Simulation summary

Q: What does DFT (r2SCAN) give for V_O near the a-Al<sub>2</sub>O<sub>3</sub>/a-SiO<sub>2</sub> interface (within non-crystalline SiO<sub>2</sub>, 0.5 Å from interface no. 1) (remark: one site in one model; a metastable level in HSE06; includes a wider rearrangement of the stack; the same calculation in HSE06 missed its lab check)?
A: The (+2/+1) charge transition level above the VBM of amorphous Al<sub>2</sub>O<sub>3</sub> is 2.43 eV.